Computed values

## CuFeO₃ (Pmma)
r2SCAN+U results
net magnetic moment: 0.00 μB per atom

## Sr₂AlNbO₆ (1 0 0) surface (Fm-3m)
r2SCAN meta-GGA results
surface energy: 1.38 J/m²

## Ruddlesden-Popper Sr₂CoO₄
r2SCAN meta-GGA results
volume: 12.8 Å³ per atom

## YTcI (R-3m)
the RPA on formation and cohesion (on r2SCAN's orbitals) results
cohesive energy by the RPA: 4.94 eV per atom
formation energy by the RPA: -0.81 eV per atom